* orthorhombic AlGa2As3 (Imm2, #44), (001) plane strained biaxially by -1%: DFT-PBEsol (remark: without LO-TO splitting) highest optical phonon frequency at Γ 362 cm⁻¹
* rhombohedral FeRuBi2O6 (R3, #146), (0001) plane strained biaxially by -1.2%: DFT-PBEsol atomic volume 12.1 Å³ per atom
* tetragonal TaAlSr2O6 (P4/mmm, #123): r²SCAN+rVV10 (remark: doubtful) CBM effective mass 0.43 m₀
* rhombohedral Al2CdGeO6 (R3, #146): PBE+D3(BJ) theoretical E_gap 2.51 eV